Computed values

[HSE06 at r2SCAN's lattice] beta-Ga2O3 in C2/m, C on O's site next to Si on Ga's site, charge -1, at a 4-fold site of O and a 4-fold site of Ga, Cs symmetry: mean distance from Si to 3 O neighbours (for the defect's Si) = 1.687 Å, bond length C-Si (at the defect) = 1.767 Å